Ba2ZnTeO6 (R-3m)
functional: DFT (r2SCAN)
CBM effective mass: 0.40 m_0

NaAgMoBr6 (P-31c)
functional: r2SCAN+U+rVV10
CBM effective mass: 1.40 m_0

As<sub>2</sub>Fr<sub>3</sub>O<sub>8</sub>Y (#164)
functional: DFT (r2SCAN)
CBM effective mass: 0.38 m_0

BaSr3O4 (Cmmm)
functional: DFT (r2SCAN)
CBM effective mass: 0.56 m_0

B<sub>2</sub>O<sub>5</sub>Zn<sub>2</sub> (#2)
functional: DFT (r2SCAN)
CBM effective mass: 0.44 m_0

NbO<sub>12</sub>Y<sub>6</sub> (#148)
functional: DFT (r2SCAN)
CBM effective mass: 6.60 m_0

AgBr<sub>6</sub>RbY (#5)
functional: r2SCAN+rVV10
CBM effective mass: 11.00 m_0

Ni<sub>3</sub>(SeO<sub>3</sub>)<sub>3</sub>·H<sub>2</sub>O (#2)
functional: r2SCAN+U
CBM effective mass: 23.00 m_0

AgGaO2 (Pna21)
functional: DFT (r2SCAN)
CBM effective mass: 0.26 m_0

Rb2NaI3 (Immm)
functional: r2SCAN+rVV10
CBM effective mass: 0.34 m_0

TlMg4Mn6O15 (R32)
functional: r2SCAN+U
CBM effective mass: 2.60 m_0

Bi<sub>2</sub>CoIrZr<sub>2</sub> (#6)
functional: DFT (r2SCAN)
CBM effective mass: 2.10 m_0

CoH<sub>6</sub>KMg (#149)
functional: DFT (r2SCAN)
CBM effective mass: 1.50 m_0

KFe2Br8 (C2/m)
functional: r2SCAN+U+rVV10
CBM effective mass: 12.00 m_0

LaNiSb (#216)
functional: DFT (r2SCAN)
CBM effective mass: 0.69 m_0

NaLiTa2S4 (P-3m1)
functional: DFT (r2SCAN)
CBM effective mass: 0.57 m_0

O<sub>3</sub>PdSe (#12)
functional: r2SCAN+rVV10
CBM effective mass: 1.20 m_0

Br<sub>6</sub>MnRb<sub>2</sub>Sn (#225)
functional: r2SCAN+U+rVV10
CBM effective mass: 0.38 m_0

CsLaNiBr6 (P312)
functional: r2SCAN+U+rVV10
CBM effective mass: 31.00 m_0

K2Cr2TiSe6 (C2/m)
functional: r2SCAN+rVV10
CBM effective mass: 2.20 m_0

Cl<sub>6</sub>ErInSr (#163)
functional: r2SCAN+rVV10
CBM effective mass: 1.70 m_0

AcNa<sub>2</sub>S<sub>4</sub>Y (#10)
functional: r2SCAN+rVV10
CBM effective mass: 0.61 m_0

CrFO (#14)
functional: r2SCAN+U
CBM effective mass: 4.30 m_0

Ho3CuSnS7 (P63)
functional: DFT (r2SCAN)
CBM effective mass: 0.71 m_0

AgAt (#216)
functional: r2SCAN+rVV10
CBM effective mass: 0.10 m_0

C<sub>3</sub>H<sub>12</sub>BiCl<sub>3</sub>N<sub>6</sub>S<sub>3</sub> (#9)
functional: r2SCAN+rVV10
CBM effective mass: 2.20 m_0

Br<sub>8</sub>Tl<sub>2</sub>Zn (#12)
functional: r2SCAN+rVV10
CBM effective mass: 0.46 m_0

IrSSb (#61)
functional: DFT (r2SCAN)
CBM effective mass: 0.70 m_0

LiYGe2O6 (C2/c)
functional: DFT (r2SCAN)
CBM effective mass: 0.48 m_0

O<sub>2</sub>SSm<sub>2</sub> (#164)
functional: DFT (r2SCAN)
CBM effective mass: 0.66 m_0

I<sub>6</sub>InNp (#5)
functional: r2SCAN+rVV10
CBM effective mass: 1.70 m_0

C22H30MgN4O12 (P-1)
functional: r2SCAN+rVV10
CBM effective mass: 18.00 m_0